Simulation summary

Within revPBE, Cs2W3O9(TeO3) (P6_3) is found to have a bulk modulus of 36 GPa.